Computed values

PET-OMAD-S (machine-learned potential) predicts that Sr<sub>3</sub>HfTiO<sub>7</sub> in No. 107 (+1.2% strain applied along the [100] axis) has a volume per atom of 13.7 Å³/atom.

GGA-PBE gives Li<sub>2</sub>NiH<sub>4</sub> in No. 139 a second-order elastic constant C<sub>13</sub> of 2.92 GPa, a second-order elastic constant C<sub>33</sub> of 76.07 GPa, a second-order elastic constant C<sub>44</sub> of 4.66 GPa, a Poisson's ratio ν<sub>H</sub> in the Hill approximation of 0.298, a polycrystalline P-wave velocity of 4.786 km/s and a transverse sound velocity v<sub>t</sub> of the polycrystalline aggregate of 2.569 km/s.

MACE-MPA-0+D3(BJ) (machine-learned potential) predicts that InNa<sub>2</sub>AgO<sub>2</sub> in No. 107 has a lowest ω<sub>opt</sub>(Γ) (< 0 if imaginary) of 42.27 cm-1.

DFT-LDA gives ordered Mg<sub>0.5</sub>Cd<sub>0.5</sub>Te in No. 123 (-1% strain applied along the [001] axis) a calculated energy gap of 0.00 eV.